First-principles data

DFT (PBE) run on BiSnSbTe4, neutral vacancy on the Sb sublattice (V_Sb) in a sheet, supercell size: 28 atoms (remark: doubtful: the moment doesn't fit the electron count, so bands are partly filled on this k-mesh) finished: net spin moment of the cell = 0.760 μB, largest spin moment on one atom = 0.063 μB
r2SCAN meta-GGA run on zinc-blende Si0.5Ge0.5, neutral interstitial F (F_i), supercell size: 32 atoms (remark: doubtful) finished: net spin moment of the cell = 0.177 μB, largest spin moment on one atom = 0.010 μB
DFT (PBE) run on GeC3O8 (C2), N substituting for O (site 4 of 4), 12.5% N finished: net spin moment of the cell = 1 μB, largest spin moment on one atom = 0.569 μB
r2SCAN0 run on ordered InSb0.75As0.25 (P-43m), neutral vacancy on the As sublattice (V_As), supercell size: 32 atoms finished: net spin moment of the cell = 1 μB, largest spin moment on one atom = 0.030 μB
PBE+D3 run on LiF2H (R-3m), O incorporated on the F sublattice (O_F), 1-in-16 replacement finished: net spin moment of the cell = 1 μB, largest spin moment on one atom = 0.829 μB
DFT (PBEsol) run on Zn2Mg2S3Se (P3m1), Sb incorporated on the Se sublattice (Sb_Se), 1-in-4 replacement (remark: doubtful: the moment doesn't fit the electron count, so bands are partly filled on this k-mesh) finished: net spin moment of the cell = 0.556 μB, largest spin moment on one atom = 0.099 μB
DFT (PBEsol) run on TlNa4Cl4Br (R-3m), neutral vacancy on the Cl sublattice (V_Cl) (next to 6 Na), supercell size: 30 atoms (remark: doubtful: the moment doesn't fit the electron count, so bands are partly filled on this k-mesh) finished: net spin moment of the cell = 0.556 μB, largest spin moment on one atom = 0.039 μB
mBJ run on TlAlF4 (I4/mcm), Ge substituting for Al, 1 in 4 finished: net spin moment of the cell = 1 μB, largest spin moment on one atom = 0.494 μB